Computed values

tetragonal OSbTe in I4/mmm, #139; mBEEF; volume 21.9 A^3/atom